DFT results

| Formula | Symmetry | Case | Method | Remark | Result |
|---|---|---|---|---|---|
| Sn2Se3Te | Pmn21 | sheet, 2 layers | r2SCAN+D3(BJ) | - | cleavage energy 0.31 J m-2 |
| Zr4GeC2S | P-6m2, no. 187 | (11-20) surface plane, slab thickness = 8.4 Å | DFT (PBEsol) | - | surface formation energy 2.29 J m-2 |
| VTe3 | P21/m, no. 11 | 2D form, 1-layer | rev-vdW-DF2 | - | nearest-neighbor distance averaged over all atoms 2.745 Å; vertical height h between the lowest and highest atoms 6.681 Å; lattice parameter along the a axis 3.537 Å; cell parameter along the b axis 6.134 Å |
| ordered Ga0.5Al0.5Se0.5S0.5 | P-3m1, no. 164 | 2D form, 4-layer | HSE06+D3 | - | nearest-neighbor distance averaged over all atoms 2.385 Å; vertical height h between the lowest and highest atoms 29.38 Å; average layer spacing d_avg 8.242 Å |
| Ti4CoNiAl5 | Pm, no. 6 | - | EAM (force field) | doubtful: it relaxed to a cell whose proportions differ from the given one's by over 8% | bulk modulus K 63 GPa |
| TiPt2S2Se4 | P-3m1, no. 164 | neutral missing selenium atom (v_Se) (site 2 of 2), 36 atoms per supercell | rVV10 | - | density of electronic states g(E) within roughly 0.4 eV on either side of the Fermi level 0.467 states/eV per atom |
| Ti5C2N3 | Immm, no. 71 | - | DFT (PBEsol) | - | enthalpy of formation -1.55 eV atom⁻¹ |
| BiVO4 | Pbcn | (010) surface, 17.8 Å film | DFT (PBEsol) | - | ionisation energy 7.36 eV |
| ordered Cd0.5Hg0.5S0.5Te0.5 | Pm, no. 6 | neutral missing cadmium atom (v_Cd) (next to 2 S and 2 Te), 24-atom host supercell, chemical potentials taken from the elemental phases | PET-OMat-S (machine-learned potential) | - | defect formation energy 2.40 eV |
| Ti3VMoC5 | Cm, no. 8 | - | rMS-RPBEl | - | theoretical Eg 0.00 eV |
| SrIr2SnSb | P4/nmm, no. 129 | - | HSE06 hybrid DFT | - | C33 198.3 GPa; C44 50.93 GPa; isotropic Poisson ratio (VRH) 0.350 |
| Ta2CrFe | Fm-3m, no. 225 | copper dopant on an iron site (Cu_Fe), substituted fraction x = 1/8 | HSE06 hybrid DFT | - | energy of substitution 0.55 eV |
| LaPO4 (lanthanum phosphate) | P21/c, no. 14 | neutral missing lanthanum atom (v_La), 24 atoms per supercell | r2SCAN meta-GGA | - | mean outward NN displacement Δr around the defect 0.141 Å; maximum host-atom displacement Δr_max 0.420 Å |
| NbTeSeI2 | C2/m, no. 12 | - | HSEsol | - | theoretical Eg 1.31 eV |
| Pd5In2Ge | Pbam | (100) surface, 14.0 Å film | r2SCAN meta-GGA | - | surface formation energy 1.04 J m-2 |
| MgPd5 | R32, no. 155 | nickel dopant on a palladium site (Ni_Pd) (next to 2 Mg and 10 Pd), substituted fraction x = 1/20 | r2SCAN meta-GGA | - | energy of substitution 0.34 eV |